Computed values

GLLB-SC gives cubic CsPbF3 (Pm-3m) a harmonic mean of the directional hole effective masses of 0.434 m_e.